DFT results

Q: What does DFT (PBE) give for a sheet of Ni3SnO4 (remark: doubtful: the cell and its end members may not have kept one structure)?
A: The energy of mixing from SnO and NiO as such sheets is -39.05 meV/atom.